Calculated properties

Compound; Space group; Theory; Calculated energy gap [eV]
Cs3 Nb1 O4; Imm2; HSE06 hybrid DFT; 4.8